Computed values

- WMnBaO6 (space group #149), +2% uniaxial strain along [11-20]: HSE06 hybrid DFT maximum spin magnetic moment on a single atom 2.775 μ_B, energy relative to the unstrained structure 2.739 meV atom⁻¹, uniaxial stress (+ tensile, − compressive) 3.107 GPa
- ZnFeCo2 (space group #123): r2SCAN+SOC calculated electronic band gap 0.0 eV
- Al4NAs3 (space group #38), +1% biaxial strain in the (010) plane: AM05 (remark: doubtful: the average over energy may be far from the value at the Fermi level itself, and can even change the other way) average DOS within approximately ±0.2 eV of the Fermi level 0.114 states/eV per atom
- CdSiF6 (space group #148), +2% biaxial strain in the (10-10) plane: HSE06 hybrid DFT V/N 14 Å³ per atom
- BaCdOSe (space group P63mc), +1.5% biaxial strain in the (0001) plane: DFT-LDA V/N 24 Å³ per atom
- SnS (space group Pnma), -1.2% uniaxial strain along [001]: PBEsol on HSE06 bands + SOC (remark: doubtful: it relaxed to a cell whose proportions differ from the given one's by over 8%) μn (directional avg., T = 300 K) 222.0 cm²/Vs, longitudinal electron mobility (parallel to stress, 300 K) 229.9 cm²/Vs, average electron mobility perpendicular to the stress at 300 K 218.1 cm²/Vs, 300 K hole mobility μp, avg. over crystal directions 44.94 cm²/Vs, hole mobility along the stress direction at 300 K 62.30 cm²/Vs, average μh normal to the stress axis at 300 K 36.25 cm²/Vs [expt.: SnS (Pnma): electron mobility = 92 cm²/(V s) (single crystal, 1.7e+18 carriers per cm³, 298 K, n-type, S-deficient SnS1-x (Sn:S about 1:0.96)), hole mobility = 90 cm²/(V s) (single crystal, 1e+18 carriers per cm³, 300 K, p-type)]
- CuIr2Ta (space group #139), +1.6% biaxial strain in the (001) plane: HSE06 hybrid DFT minimum optical phonon frequency ω_min at the Γ point (imaginary modes negative) 140.0 cm⁻¹
- Hf2CS MAX phase (space group P63/mmc): WC average DOS within approximately ±0.2 eV of the Fermi level 0.183 states/eV per atom
- Co4IrMn (space group #216): vdW-DF-cx net magnetization 1.8 Bohr magnetons per atom
- Nb2Ta3VC6 (space group #156), on the lattice of HfTa3Nb2C6: HSE06 hybrid DFT average DOS within approximately ±0.4 eV of the Fermi level 0.314 states/eV per atom
- Cd3SnTe4 (space group I-42m): DFT-LDA enthalpy of formation -0.2 eV atom⁻¹
- ordered RbSnP0.5Sb0.5 (space group #156): DFT (PBEsol) V/N 34 Å³ per atom
- ordered EuPd2As0.5P1.5 (space group #38): DFT (PBEsol) minimum optical phonon frequency ω_min at the Γ point (imaginary modes negative) 73.62 cm⁻¹
- Mo2TiWTe8 (space group #25), at 0.5 GPa: LAK calculated electronic band gap 0.0 eV
- WTaAs2 (space group #44): DFT-LDA average DOS within approximately ±0.2 eV of the Fermi level 0.359 states/eV per atom, mean Fermi speed 5.005 10⁵ m/s, Hill shear modulus 110.4 GPa, E_Hill 283.1 GPa, isotropic Poisson ratio (VRH) 0.282, polycrystalline longitudinal sound velocity 5.241 km/s
- Ni2Mg2Ca (space group #139): DFT (PBEsol) average DOS within approximately ±0.2 eV of the Fermi level 0.471 states/eV per atom, Hill shear modulus 25.49 GPa, E_Hill 67.27 GPa, elastic stiffness coefficient c11 84.38 GPa, elastic stiffness coefficient c12 44.37 GPa, elastic stiffness coefficient c13 50.95 GPa
- TiCu2Al3 (space group Pm): PET-MAD-S 1.6 (machine-learned potential) minimum optical phonon frequency ω_min at the Γ point (imaginary modes negative) 107.9 cm⁻¹
- SnBaO2 (space group #59): WC V/N 24 Å³ per atom
- Pd3CdMgSi (space group #160), +1.6% uniaxial strain along [1-100]: r2SCAN meta-GGA cell parameter along the c axis 11.21 angstrom, theoretical density 8.231 g/cm^3, average nearest-neighbor distance ⟨dNN⟩ 2.563 angstrom, minimum distance from Si to its nearest neighbors 2.447 angstrom, longest center-to-vertex distance in the Si coordination polyhedron 2.457 angstrom, mean transverse normal strain -0.452 %
- ordered Hg0.5Zn0.5Te (space group #122), at 4.5 GPa: N12 (remark: without LO-TO splitting) highest optical phonon frequency at Γ 211 cm⁻¹
- Nb5MoN6 (space group #189): PET-OMat-S (machine-learned potential) enthalpy of formation -0.9 eV atom⁻¹
- alpha-Pd3Nb, -0.5% biaxial strain in the (110) plane: DFT (PBEsol) (remark: without LO-TO splitting) highest optical phonon frequency at Γ 218 cm⁻¹
- MgCd3Se4 (space group P-43m), on the lattice of MgCd3S4: AM05 calculated electronic band gap 1.4 eV
- Zn5Se4Te (space group I-4m2), -2% biaxial strain in the (100) plane: Stillinger-Weber (force field) minimum optical phonon frequency ω_min at the Γ point (imaginary modes negative) 51.91 cm⁻¹
- wurtzite beryllia (space group #186), -2% biaxial strain in the (10-10) plane: PET-MAD-S 1.6 (machine-learned potential) energy relative to the unstrained structure 8.773 meV atom⁻¹, average in-plane normal stress (+ tensile, − compressive) -10.69 GPa
- HfTiLi2 (space group P4mm), on the lattice of HfTiAg2: HSE12s average DOS within approximately ±0.2 eV of the Fermi level 0.656 states/eV per atom, mean Fermi speed 3.582 10⁵ m/s
- Au2PtY (space group #123): HSE06 hybrid DFT enthalpy of formation -0.7 eV atom⁻¹
- 2H-silicon carbide (space group #186), +1% uniaxial strain along [11-20]: HSE06 hybrid DFT calculated minimum direct band gap 4.999 eV [expt.: unstrained SiC (3C, F-43m): smallest direct gap = 6.0 eV (298 K)]
- zircon-type hafnium orthosilicate, -1% biaxial strain in the (110) plane: r2SCAN0 calculated electronic band gap 8.5 eV [expt.: unstrained HfSiO4 (amorphous): band gap = 6.0 eV]
- ZrCoNiSi2 (space group I-4m2): HSE06 hybrid DFT net magnetization 0.3 Bohr magnetons per atom
- AlAgSeTe (space group #9): r2SCAN meta-GGA enthalpy of formation -0.6 eV atom⁻¹
- AlPd3 (space group #139): PET-OMAD-S (machine-learned potential) minimum optical phonon frequency ω_min at the Γ point (imaginary modes negative) 130.6 cm⁻¹